At the DFT-r2SCAN level, Ga dopant on the Si lattice site at the positive (interstitial) Frank partial in silicon (No. 227) (Burgers vector 1/3⟨111⟩, line along ⟨110⟩, fault plane (111), core structure: 5/7 ring, with every atom fourfold, one defect per 15.4 Å of line) shows a nearest-neighbor distance of Ga at the dislocation core, charge state -1 of 2.41 Å, a q_Löwdin(Ga) at the dislocation core, defect charge q = -1 of -0.22 e, a separation between the most favourable binding site and the centre of the dislocation core in charge state -1 of 3.7 Å and a ΔV/V (Voronoi) of its most favorable site in the clean core (q = -1) of 10.2 %.
At the DFT-r2SCAN level, substitutional Ga on the Si site at the Si-core 90° Shockley partial in the basal plane of silicon carbide (No. 186) (4H polytype, Burgers vector 1/3⟨1-100⟩, line along ⟨11-20⟩, glide plane (0001), core structure: glide set, with the double-period reconstruction, one defect per 12.3 Å of line) shows a nearest-neighbor distance of Ga at the dislocation core, charge state -1 of 2.04 Å, a q_Löwdin(Ga) at the dislocation core, defect charge q = -1 of 0.55 e, a separation between the most favourable binding site and the centre of the dislocation core in charge state -1 of 2.0 Å and a ΔV/V (Voronoi) of its most favorable site in the clean core (q = -1) of 8.1 %.
According to DFT-r2SCAN, interstitially incorporated Ga in amorphous SiO2 (in the +3 charge state, mean over the most stable site of each cell) (remark: this method missed its lab check; a learned potential made the glass) has a shortest Ga–X distance (X = any atom) of 1.77 Å.
At the DFT-r2SCAN level, an interstitial Ga in organosilicate glass (SiCOH), CH3/Si = 1/3 (in the +1 charge state, mean over the most stable site of each cell) (remark: this method missed its lab check; the glass is a bond-switching model) shows a shortest Ga–X distance (X = any atom) of 2.28 Å.